{"formula": "BiSbTe3", "case": "two-dimensional structure, 2L, parallel orientation, Te eclipsing Te", "xc": "LDA", "VBM depth below vacuum [eV]": 5.2}
{"formula": "GeScSbSe4", "case": "two-dimensional structure, 180°-twisted bilayer, Se-on-Sb stacking", "xc": "PBE+D3(BJ)", "remark": "doubtful", "VBM depth below vacuum [eV]": 4.9}
{"formula": "MoSSe", "case": "two-dimensional structure", "xc": "PBE+D3(BJ)", "remark": "doubtful", "VBM depth below vacuum [eV]": 6.0}
{"formula": "ordered In0.5Ga0.5Te", "case": "two-dimensional structure, 2L, parallel, top-layer Te over bottom-layer Ga", "xc": "r2SCAN+D4", "remark": "doubtful", "VBM depth below vacuum [eV]": 5.1}
{"formula": "WSeTe", "case": "two-dimensional structure, 180°-twisted bilayer, Se-on-W stacking", "xc": "HSE03", "remark": "doubtful", "VBM depth below vacuum [eV]": 4.2}
{"formula": "ordered AlSe0.5S0.5", "case": "two-dimensional structure, 2L, parallel, top-layer Se over bottom-layer Al", "xc": "revPBE+D3(BJ)", "remark": "doubtful", "VBM depth below vacuum [eV]": 5.8}
{"formula": "GaSe (gallium(II) selenide)", "case": "two-dimensional structure, 180°-twisted bilayer, Se-on-Ga stacking", "xc": "HSE06@PBE", "VBM depth below vacuum [eV]": 5.9}
{"formula": "ordered InSe0.5S0.5", "case": "two-dimensional structure, 2L, parallel, top-layer S over bottom-layer Se", "xc": "BLYP+D3(BJ)", "remark": "doubtful", "VBM depth below vacuum [eV]": 5.4}
{"formula": "PtSe2 (platinum(IV) selenide)", "case": "two-dimensional structure, bilayer, 0° twist, Se over deeper-lying Se", "xc": "PBE+D3(BJ)", "VBM depth below vacuum [eV]": 4.8}
{"formula": "ordered In0.5Ga0.5S", "case": "two-dimensional structure, bilayer, 180° twist, S on top of S", "xc": "LDA", "remark": "doubtful", "VBM depth below vacuum [eV]": 5.9}
{"formula": "MoSeTe", "case": "two-dimensional structure, 2L, θ = 0°, Se-over-hollow registry", "xc": "PBE+D3(BJ)", "remark": "doubtful", "VBM depth below vacuum [eV]": 4.1}
{"formula": "SnSb2Te4", "case": "two-dimensional structure", "xc": "r2SCAN", "VBM depth below vacuum [eV]": 5.0}
{"formula": "WTe2 (tungsten telluride)", "case": "two-dimensional structure, 2L, parallel, top-layer Te over bottom-layer W", "xc": "WC", "remark": "doubtful", "VBM depth below vacuum [eV]": 4.8}
{"formula": "GeC (germanium carbide)", "case": "two-dimensional structure, 180°-twisted bilayer, C-on-Ge stacking", "xc": "revTPSS", "VBM depth below vacuum [eV]": 4.9}
{"formula": "ZrSeTe", "case": "two-dimensional structure", "xc": "r2SCAN", "remark": "doubtful", "VBM depth below vacuum [eV]": 5.7}
{"formula": "Sb2SSeTe", "case": "sheet", "xc": "PBE+D3", "remark": "doubtful", "VBM depth below vacuum [eV]": 5.8}
{"formula": "SnS2", "case": "sheet", "xc": "PBEsol+D3", "VBM depth below vacuum [eV]": 6.8}
{"formula": "HfSe2 (hafnium(IV) selenide)", "case": "two-dimensional structure", "xc": "PBE", "VBM depth below vacuum [eV]": 5.5}
{"formula": "WSSe", "case": "two-dimensional structure, 2L, parallel, top-layer S over bottom-layer Se", "xc": "LDA", "remark": "doubtful", "VBM depth below vacuum [eV]": 4.7}
{"formula": "WSe2 (tungsten(IV) selenide)", "case": "two-dimensional structure, 180°-twisted bilayer with Se in the hollow position", "xc": "HSE06", "VBM depth below vacuum [eV]": 5.5}
{"formula": "InTe (indium(II) telluride)", "case": "two-dimensional structure, 180°-twisted bilayer with Te in the hollow position", "xc": "HSE06", "VBM depth below vacuum [eV]": 5.3}
{"formula": "Sb2SeTe2", "case": "two-dimensional structure, 180°-twisted bilayer, Te-on-Se stacking", "xc": "PBEsol+D3(BJ)", "remark": "doubtful", "VBM depth below vacuum [eV]": 5.2}
{"formula": "PbHgTe2", "case": "two-dimensional structure, 2L, θ = 0°, Te-over-hollow registry", "xc": "rev-vdW-DF2", "remark": "doubtful", "VBM depth below vacuum [eV]": 5.3}
{"formula": "BiSbSe3", "case": "two-dimensional structure, 2L, parallel, top-layer Se over bottom-layer Sb", "xc": "r2SCAN+rVV10", "remark": "doubtful", "VBM depth below vacuum [eV]": 5.5}